crystal; symmetry; system; method; remark; result
B19 MoRh; -; (001) slab, thickness t = 14.3 Å; optB88-vdW; -; DOS near EF (about ±0.2 eV) 0.875 states/eV per atom
Ga4AlN2P3; -; (11-20) film, about 7 Å thick (on the ordered crystal's own axes); DFT-PBEsol; -; electron affinity (EA) 4.32 eV
Fe5Si3; P63/mcm; -; PBEsol+DMFT; -; "largest persistent d-electron local moment in the paramagnet 1.057 Bohr magnetons; maximum short-time (τ = 0) d-shell moment 1.988 Bohr magnetons"
ordered Zr1.5Ti0.5B; Cm, monoclinic; -; DFT-r2SCAN; -; bulk modulus 132 GPa
IrPtNi2Si4; Pm; As substituting for Si (next to 2 Ir, 2 Ni, 2 Pt and 2 Si), 6.25% As; DFT-r2SCAN; -; DOS near EF (about ±0.4 eV) 0.271 states/eV per atom
CuRuBr6; C2/m, monoclinic; free-standing 2D crystal, 2-layer; r²SCAN+D3(BJ); doubtful; magnetic moment per atom 0.38 μB per atom
CuSbTe; Pnma; Fe substituting for Cu, 1 in 8; HSE12; -; "calculated largest energy gap near the Fermi level 0.619 eV; calculated E_LUMO − E_HOMO 0.619 eV; net magnetic moment of the simulation cell (spin only) 3 Bohr magnetons; highest spin moment of any atom 3.023 Bohr magnetons"
Zr5Ge3N; P63/mcm, hexagonal; substitutional B impurity at the N site, substitution level 1/4; SG4; -; DOS near EF (about ±0.4 eV) 0.499 states/eV per atom
Sn2Ge5Si; P1; -; DFT-r2SCAN; -; DOS near EF (about ±0.4 eV) 0.052 states/eV per atom
MgLaSn2; I-42m; Y substituting for La (12-fold site), 1 in 8; DFT-r2SCAN; -; "lattice parameter a 8.349 angstrom; lattice parameter c 12.47 angstrom; ⟨d⟩ from the doped site to its 12 NNs 3.391 angstrom; ΔV/V (per-atom volumes) -1.096 %"
beta-lithium orthotantalate; -; substitutional Ru impurity at the Ta site, substitution level 1/4; SevenNet-0 (machine-learned potential); -; substitutional energy 7.57 eV
chalcopyrite-type zinc tin antimonide; -; substitutional Si impurity at the Zn site, substitution level 1/8; DFT-r2SCAN; -; ⟨d⟩ from the doped site to its 4 NNs 2.615 angstrom
CaMg2Cu4; I4/mcm, tetragonal; -; DFT-r2SCAN; -; "lattice parameter a 7.723 angstrom; lattice parameter c 8.075 angstrom; mass density 4.729 g/cm^3; mean distance to the closest neighbouring atom 2.623 angstrom; shortest interatomic distance 2.522 angstrom"
PdGeSe3; C2/m, monoclinic; substitutional Al impurity at the Ge site, substitution level 1/6; r²SCAN+rVV10; -; substitutional energy -0.84 eV
MgNi2Sb; Fm-3m; (110) surface, 8.6 Å film; r²SCAN+rVV10; doubtful; DOS near EF (about ±0.2 eV) 0.496 states/eV per atom
NbSeI3; C2/c; Cl substituting for Se, 1 in 8; HSE06+D3; -; "calculated largest energy gap near the Fermi level 1.003 eV; calculated E_LUMO − E_HOMO 1.003 eV; net magnetic moment of the simulation cell (spin only) 1 Bohr magnetons; highest spin moment of any atom 0.435 Bohr magnetons"